Simulation summary

At the r2SCAN level, HeLu₂Hf₂O₇ (Fd-3m, No. 227) shows a bulk modulus of 184 GPa. According to r2SCAN+rVV10, ordered HgSe₀.₈S₀.₂ (P3m1, No. 156) has a bulk modulus of 54 GPa. At the r2SCAN+rVV10 level, Zn4TeSe3 (I-42m) shows a bulk modulus of 63 GPa. According to r2SCAN, Ti2N2F (I4/mmm) has a bulk modulus of 223 GPa. According to r2SCAN+rVV10, CsLuCdSe₃ (Cmcm, No. 63) has a bulk modulus of 29 GPa. At the r2SCAN level, BaPtAs2 (Cmcm) shows a bulk modulus of 79 GPa. At the r2SCAN level, Na₈Al₆Si₆O₂₅ (R3, No. 146) shows a bulk modulus of 40 GPa. According to r2SCAN, Co₁₆Ru₄₇Ge (Cm, No. 8) has a bulk modulus of 284 GPa. According to PBEsol, Zr₇Pd₁₆TlGa₈ (Fm-3m, No. 225) has a bulk modulus of 159 GPa. According to r2SCAN, RuIr₂ (P-3m1, No. 164) has a bulk modulus of 366 GPa. At the r2SCAN+rVV10 level, Pr4RuAg (F-43m) shows a bulk modulus of 57 GPa. According to r2SCAN+rVV10, ordered Mg₀.₇₅Zn₀.₂₅Te (Pmm2, No. 25) has a bulk modulus of 41 GPa. At the r2SCAN level, Ca7CoPt24O48 (Cmmm) shows a bulk modulus of 209 GPa. According to r2SCAN, CdAl10O16 (R3m) has a bulk modulus of 208 GPa. At the PBEsol level, Sc₅Pt₂Sb (I4/mcm, No. 140) shows a bulk modulus of 89 GPa. At the r2SCAN level, YFe₂Si₂ (I4/mmm, No. 139) shows a bulk modulus of 129 GPa. According to r2SCAN, Ag₂C₃S₃ (P-1, No. 2) has a bulk modulus of 32 GPa. According to r2SCAN+rVV10, Hf₃ZrN (P2/m, No. 10) has a bulk modulus of 143 GPa. According to r2SCAN, WNi (P2₁/m, No. 11) has a bulk modulus of 283 GPa. At the r2SCAN level, Nb3Co (Pm-3n) shows a bulk modulus of 187 GPa. According to r2SCAN+rVV10, Y6GeS4 (Cmcm) has a bulk modulus of 88 GPa. At the r2SCAN level, Cu₂₄CoSn₄W₃S₃₂ (I-42m, No. 121) shows a bulk modulus of 79 GPa. At the r2SCAN+rVV10 level, ScHfBi (I4/mmm, No. 139) (spin polarisation off) shows a bulk modulus of 89 GPa. According to r2SCAN+rVV10, ZnPbBiAs (R3m, No. 160) has a bulk modulus of 45 GPa.